Simulation summary

| formula | symmetry | theory | net magnetic moment [μB per atom] |
|---|---|---|---|
| rhombohedral Ba3YRuO6 | R-3c | r2SCAN | 0.1 |